DFT results

Ta2OF4 (Im-3m, #229)
functional: r2SCAN
bulk modulus B_0: 124 GPa

Li2Ti4O9 (P-3c1, #165)
functional: HSE06
calculated E_g (direct): 4.24 eV
density: 3.88 g/cm3

Ca3CdO4 (R-3m, #166)
functional: r2SCAN
net magnetization: 0.00 μB per atom

spinel MgRh2O4, temperature: 300
functional: r2SCAN
r2SCAN Boltzmann-transport lattice thermal conductivity κ_l along the best-conducting direction at room temperature: 56.03 W/m-K
average lattice thermal conductivity κ_L at room temperature without isotope scattering (Boltzmann transport equation, r2SCAN): 56.33 W/m-K
relative weight of four-phonon processes in the scattering of heat-conducting phonons at room temperature (r2SCAN Boltzmann transport): 2.6 %
phonon mean-free-path at a normalised accumulated thermal conductivity of 0.5 at room temperature (Peierls–Boltzmann equation, r²SCAN): 205.5 nm
lattice contribution to the thermal conductivity along a at room temperature (Boltzmann transport, r2SCAN functional): 56.03 W/m-K
lattice contribution to the thermal conductivity along b at room temperature (Boltzmann transport, r2SCAN meta-GGA): 56.03 W/m-K

LuCuAl4(118) surface (I4/mmm, #139)
functional: r2SCAN
γ_surf: 1.34 J/m2

Ni5Ti3O12 (R3)
functional: r²SCAN+U
E_f: -2.08 eV atom⁻¹

Li2PdSn (F-43m, #216), spin-orbit: if heavy
functional: Ziman's formula (on r²SCAN's electron-phonon coupling, with PBEsol's spin-orbit correction)
temperature coefficient of the phonon-limited resistivity at room temperature (r2SCAN, with any spin-orbit correction): 0.366 % per K

TiTaRe2 (Fm-3m)
functional: PBEsol
bulk modulus B_0: 276 GPa

Ta4CoSi (Cmmm)
functional: r2SCAN
300 K resistivity of 8-nm-wide square nanowires calculated with the r²SCAN functional: 134.6 μΩ·cm

SnTaS2 (P63/mmc)
functional: r²SCAN+rVV10
photon-energy span of the hyperbolic band: 0.67 eV
chroma √(a*² + b*²): 11
L* value: 70
redness (a*): 8
b* color value (+ yellow, − blue): 7
minimum plasma energy over polarizations: 2.34 eV

Pb6ZrO8 (I4/mmm, #139)
functional: r2SCAN
G: 21 GPa
E-modulus: 52 GPa

K2ThCl6 (P-62m, #189)
functional: PBEsol
E_f: -2.18 eV atom⁻¹